FeNaK3Cl6 (space group P21/m, monoclinic), element: Fe
functional: PBEsol+U+V (U and V by linear response)
maximum local magnetic moment (PBEsol+U+V): 3.56 Bohr magnetons

Be2(HPO3)(H2PO2)2·H2O (space group P1, triclinic)
functional: DFT (PBE)
formation energy from the elements: -1.49 eV/atom

InPb2CsO6 (space group C2/m, monoclinic)
functional: r2SCAN meta-GGA
formation energy from the elements: -1.32 eV/atom

digadolinium carbide (space group R-3m, rhombohedral)
functional: r2SCAN meta-GGA
formation energy from the elements: -0.33 eV/atom

V2HgI4 (space group Fd-3m, cubic)
functional: r2SCAN+U+rVV10
crystallographic density Dx: 5.26 g/cm3

Fe4MnCoO8 (space group C2/m, monoclinic)
functional: r2SCAN+U
volume: 10.8 A^3/atom

Lu3SnC (space group Pm-3m)
functional: r2SCAN meta-GGA
formation energy from the elements: -0.77 eV/atom

TiNiBa2O6 (space group R-3m, rhombohedral)
functional: r2SCAN meta-GGA
total magnetic moment per atom: 0.00 μB/atom